Simulation summary

## F dopant at the O site of amorphous Ga-Zn-O with cation ratio Ga:Zn = 1:2, averaged over 5 defect sites whose anion is coordinated to 1 Ga and 1 Zn, electron chemical potential at the CBM, atomic reservoirs ½F2 and ½O2
HSE06 results
remark: a learned potential made the glass; not checked against measurements; some of its traps are shallow in r2SCAN, and may ionise in a larger cell
ΔE_f (charge -1): 0.13 eV

## bare α-quartz SiO2(0001), closed by siloxane bridges, reaction HfCl4 → HfCl3* + Cl* (dissociative adsorption), 1.44 nm² simulation cell
HSE06-D3(BJ)//r²SCAN+rVV10 results
remark: r2SCAN+rVV10 missed its lab check on barriers; a lower path may exist; another bond may react more easily; may be largely strain; the saddle may be that of another motion
reverse activation barrier E_a(rev): 0.55 eV

## amorphous HfO2 slab bearing 6.7 OH per square nanometer of surface, band of the O-H stretch of hydrogen-bonded OH bonded to two Hf (the higher in wavenumber of 2 such; one mode per cell) at the reacting site after the step O-H* + O-HfCl3* → (O)2HfCl2* + HCl (earlier: HfCl4 binds at O-H and loses Cl as HCl), slab model with a cell area of 1.2 nm²
PBEsol results
remark: not checked against measurements; one small patch, and a learned potential made the glass; the product may have lower forms
IR band intensity per simulation cell (electric field along the surface normal): 2.7 km/mol

## a-In-Zn-O (cation ratio In:Zn = 1:1), In atom (bonded to 4 O and 1 H; to 5 O without the defect; 1.83 Å from the defect) at an O vacancy holding one H (charge +1; as H on metal; the missing O was bonded to 1 In and 3 Zn; nearest metals In at 1.8 Å, Zn at 2.1 Å, Zn at 2.3 Å, Zn at 3.1 Å and Zn at 3.3 Å)
r2SCAN results
remark: such values missed their lab check, which had only other elements; a learned potential made the glass; includes a lasting rearrangement of the glass
indium-115 quadrupolar coupling C_Q: 131 MHz
electric-field-gradient (EFG) asymmetry η: 0.76

## the aqueous cleavage of the Mo-O bond of MoO2(OH)-OMoO2OH (a cluster model of MoO3) by F⁻, no further explicit waters, etchant at 1 mol/L, a path on which the metal first binds the new group
ωB97M-V/SMD//B3LYP-D4 results
remark: this method missed its lab check; the vibrations don't confirm a saddle; the metal has fewer neighbors than in many solids, so may react far more easily than its film; the metal may hold too few waters; with so few waters the barrier may be far off; ωB97M-V's barriers on metals are below measured ones; forms with a further bridge, which can be much lower, were left out
gas-phase ΔE_el part of the activation Gibbs energy at 25 °C: 11.6 kJ mol⁻¹
continuum solvation contribution to ΔG‡ at 25 °C: 19.0 kJ mol⁻¹
zero-point energy contribution to the Gibbs free energy of activation at 25 °C: -8.9 kJ mol⁻¹
thermal enthalpy component of the free energy barrier at 25 °C: -1.5 kJ mol⁻¹
contribution of the entropy of activation to ΔG‡ at 25 °C (−TΔS‡): 2.6 kJ mol⁻¹

## reaction Al(CH3CH(CH2)CH3)3* → Al(CH3CH(CH2)CH3)2* + CH3CH(CH2)CH3* on Al/Ni-terminated NiAl(110) precovered with 1.2 iPr-amd per nm², 1.64 nm² cell, iPr-amd: N,N'-diisopropylacetamidinate
r²SCAN+rVV10//rev-vdW-DF2 results
remark: the same calculation in rev-vdW-DF2 missed its lab check on clean surfaces' barriers; getting through the layer probably has a higher barrier; it binds differently on the clean surface
E_TS(covered) − E_TS(clean), both relative to the gas phase: 0.93 eV

## In-Ga-Zn oxide (amorphous, 1:4:1 metal atomic ratio), Zn atom (bonded to 4 O; to 5 O without the defect; 3.74 Å from the defect) at an O vacancy (charge +2; the missing O was bonded to 2 Ga and 1 Zn; nearest metals Ga at 2.0 Å, Ga at 2.3 Å, Ga at 2.6 Å, Zn at 2.7 Å and In at 3.4 Å)
LAK on r²SCAN geometries results
remark: such values missed their lab check; a learned potential made the glass; includes a lasting rearrangement of the glass
QCC C_Q for Zn-67: 20.8 MHz

## zinc-blende GaP [F-43m], Cd on Ga's site next to N on P's site, in its lowest form at each charge
HSE06 results
remark: not checked against measurements
shift of the defect formation energy on -1.5% hydrostatic volume change, q = -1, Fermi level pinned at the valence band maximum: -108 meV
shift of the defect formation energy on +1.5% hydrostatic volume change, q = -1, Fermi level pinned at the valence band maximum: 102 meV
ΔE_f at -2% biaxial strain in the (001) plane, lowest-energy defect orientation, q = -1, E_F = E_VBM: -259 meV
ΔE_f at +2% biaxial strain in the (001) plane, lowest-energy defect orientation, q = -1, E_F = E_VBM: 7 meV
formation enthalpy change of the defect in charge state -1 with uniaxial loading along [110] to -1% strain, preferred orientation, Fermi energy at the valence-band edge: -111 meV
formation enthalpy change of the defect in charge state -1 with uniaxial loading along [110] to +1% strain, preferred orientation, Fermi energy at the valence-band edge: -6 meV

## one In adatom on 4% biaxially tensile-strained free-standing monolayer 1H-MoS2 with two S vacancies, one on each face, as near as they can be
RPBE on r²SCAN+rVV10 geometries results
remark: not checked against measurements; the saddle is unconfirmed; assumes that the spin changes freely
out-of-plane migration barrier through the layer from the landing site: 2.23 eV

## beta-Ga2O3 [C2/m], Ta on Ga's site, charge +1, spin 1/2, on the Ga site with 6 O at a mean 2.00 Å, about Cs symmetry, nucleus: Ga with 4 O at 1.82 to 1.89 Å, 3.49 Å from the atom with the most spin, mean of 2 alike
r²SCAN on HSE06 geometries results
remark: sensitive to the k-mesh
⁶⁹Ga quadrupolar coupling constant C_Q: 18.9 MHz
integrated spin magnetization in the atom's Voronoi volume: 0.000 electrons

## In-Ga-Zn oxide (amorphous, 1:1:2 metal atomic ratio), O atom (neighbours Ga at 1.85 Å (which has 4 O), Ga at 1.92 Å (4 O), In at 2.10 Å (6 O); 2.37 Å from the defect) at interstitial H (charge -1; as H on metal; nearest metals Ga at 1.7 Å, Zn at 1.8 Å, Zn at 2.3 Å, Ga at 2.4 Å and Ga at 3.5 Å)
r2SCAN results
remark: not checked against measurements; a learned potential made the glass; usually not the lowest form at this charge; without the cell's charged background, about 0.2 eV higher per unit of positive charge; with the core hole its sign may differ
initial-state O 1s core-level binding energy shift relative to the O average in the defect-free film: -0.36 eV
initial-state ΔBE(O 1s) vs. the same atom without the defect: -0.59 eV

## the reactant complex of the gas-phase abstraction Ir(Me-amd)(CO)2 + H → Ir(CH3NC(CH3)NCH2)(CO)2 + H2, doublet; Me-amd: N,N'-dimethylacetamidinate
ωB97M-V//ωB97X-D3(BJ) results
remark: not checked against measurements
H_rel (298 K, separated reactants as zero): -140.4 kJ mol⁻¹

## the reaction WO(C2H4)Cl3* → WOCl3* + C2H4* on W(110)
optB88-vdW//rev-vdW-DF2 results
remark: this method puts whole depositions too far uphill
energy of reaction with all species adsorbed separately: -0.84 eV

## ZnO, Tc at the Zn position, charge +2, spin 1/2, about Cs symmetry, nucleus: O with 1 Tc at 1.90 Å and 3 Zn at 2.05 to 2.10 Å, 1.9 Å from the atom with the most spin, mean of 2 alike
HSE06 results
remark: the ground state is unsure
¹⁷O A_iso: 0.63 MHz
A_dip(¹⁷O) (A∥ = A_iso + 2A_dip): -4.38 MHz
e²qQ/h for ¹⁷O: 4.30 MHz
EFG asymmetry (V_xx − V_yy)/V_zz: 0.42
integrated spin magnetization in the atom's Voronoi volume: 0.012 electrons

## Si–O bond cleavage in Si(OH)2F-OSi(OH)3 (a cluster model of SiO2) by F⁻ in aqueous solution, no further explicit solvent waters, etchant at 1 M, associative pathway
PBE0-D3(BJ)/SMD//B3LYP-D4 results
remark: this method missed its lab check; with so few waters the separated reactants lie too high, so the etchant seems too reactive
ΔG_RC relative to isolated reactants (T = 25 °C): -75.6 kJ mol⁻¹
relative Gibbs energy of TS1 (Si-F formation, 25 °C, separated reactants taken as zero): -57.3 kJ mol⁻¹
free energy of the adduct intermediate relative to the isolated reactants at 25 °C: -77.9 kJ mol⁻¹
Gibbs free energy of TS2 (Si–O bond cleavage with H transfer) relative to the separated reactants at 25 °C: -13.1 kJ mol⁻¹
ΔG_PC relative to isolated reactants (T = 25 °C): -55.1 kJ mol⁻¹

## wurtzite AlN [P63mc], Zn on Al's site next to a vacancy of N, net spin 0 μB at charge +2 and 1 μB at charge +1
HSE06 results
remark: such values missed their lab check
emission bandwidth at 0 K for electron capture by a center of charge +2: 0.54 eV

## rock salt ZnO with Si on 4.17% of the cation sites and compensating vacancies on 4.17% of the cation sites, stress-free, one quasi-random Zn44Si2O48 cell
r²SCAN+rVV10 results
remark: this method missed its lab check
energy relative to the wurtzite phase: 113.9 meV per formula unit

## (N2)_i in a-InGaZnO4 (3 K/ps quench), relative to N2 gas with E_F at the conduction band minimum, for a void-adjacent site whose q = 0 configuration is molecular N2 with neither N metal-bound
r2SCAN results
remark: a learned potential made the glass; not checked against measurements; without dispersion; one site in one model; includes a lasting rearrangement of the glass
ΔE_f (charge 0): 1.10 eV

## Ta_Mo with an adjacent S vacancy in freestanding single-layer 2H-MoS2
dielectric-dependent range-separated hybrid r²SCAN results
remark: a charge is only barely stable; such values missed their lab check
(+1/0) CTL above the VBM: 0.13 eV
donor ionization energy (+1/0): 2.62 eV
vacuum-referenced (+1/0) charge transition level: -6.53 eV

## Si dangling bond with three Si back-bonds in the near-interface region of Si(001) covered by Al2O3, 0.9 Å into the Si from interface 1, the upper (001) face of Si against Al2O3, total charge 0, reaction: Si• + HF → Si-F + H
r2SCAN results
remark: one path at one site in one model; not checked against measurements
E(separated products) − E(separated reactants): 0.60 eV

## monoclinic ZrO2, Sc replacing Zr (ScZr), charge 0, spin 1/2, about C1 symmetry, nucleus: O with 2 Zr at 2.17 to 2.26 Å and 1 Sc at 2.20 Å, with the most spin
HSE06 results
remark: a lower, rearranged state exists
smallest-magnitude principal value of the ¹⁷O hyperfine tensor: 79.6 MHz
¹⁷O principal hyperfine coupling constant (middle by magnitude): 80.2 MHz
largest-magnitude principal value of the ¹⁷O hyperfine tensor: -291 MHz
core-polarization contribution to the ¹⁷O isotropic hyperfine coupling constant: 105 MHz

## AlGa7As8 [F-43m, cubic], Ir replacing Al (IrAl), atomically ordered alloy
r2SCAN results
remark: this charge state isn't settled
QTAIM charge of the Ir atom with the defect in the -1 charge state: -0.34 e

## wurtzite GaN, Ru replacing Ga (RuGa), charge +2, spin 1/2, about Cs symmetry, nucleus: Ga with 4 N at 1.92 to 2.02 Å, 3.24 Å from the atom with the most spin, mean of 2 alike
r²SCAN on HSE06 geometries results
⁶⁹Ga quadrupolar coupling constant C_Q: 26.6 MHz
integrated spin magnetization in the atom's Voronoi volume: 0.003 electrons

## interstitial B at the Σ5 symmetric tilt grain boundary (310)[001] in CoSi2 with the fluorite (CaF2) structure, 0.89 nm² per solute atom
r2SCAN results
remark: not checked against measurements; it's nearly two separate defects in one place
segregation energy from its most stable form, which pushes one Co off its site into an interstice, in bulk CoSi2 (negative if bound) (most stable site): -1.08 eV